transition-state theory on r2SCAN+rVV10 predicts that the reaction Zr(NMe2)4 → ZrC8H24N4* (in which the surface's N-Si bond parts; Zr(NMe2)4 = tetrakis(dimethylamido)zirconium) on amorphous Si₃N₄, surface groups: 4.3 NH₂/nm² + 4.3 NH/nm² (lateral cell area 1.16 nm², under 10 Pa of gas) (remark: this method missed its lab check on sticking probabilities; its edge-sharing tetrahedra may be unusually reactive; one patch of a glass that a learned potential made; other bonds change too; the slab has a lower form; with estimated vibrations) has a log10 of the site-normalised net rate (s⁻¹) at 150 °C, parallel reactions not considered of -8.2, a log10 of the site-normalised net rate (s⁻¹) at 250 °C, parallel reactions not considered of -7.9, a log10 of the site-normalised net rate (s⁻¹) at 350 °C, parallel reactions not considered of -7.6 and a log10 of the site-normalised net rate (s⁻¹) at 450 °C, parallel reactions not considered of -7.5.

DFT-r2SCAN predicts that a freestanding 1.16 nm (100) film of tantalum monophosphide (TaP) (I4₁md) (7-layer slab at 300 K, current in the [010] direction, from site projections within atomic spheres) (remark: magnetic here, unlike the bulk, perhaps spuriously) has a fraction of the ballistic conductance carried by layer 7 from the top (Ta/P) of 20.8 %.